Simulation summary

amorphous InGaZnO4 with a low mass density of 5.24 g cm⁻³, Zn atom (bonded to 4 O; 3.14 Å from the defect) at interstitial H (charge -1; as H on metal; nearest metals Zn at 1.6 Å, Zn at 1.7 Å, Ga at 3.0 Å, In at 3.1 Å and Zn at 3.1 Å) by LAK on r2SCAN geometries (remark: such values missed their lab check; a learned potential made the glass; usually not the lowest form at this charge; includes a lasting rearrangement of the glass) -> quadrupole coupling C_Q of ⁶⁷Zn -16.6 MHz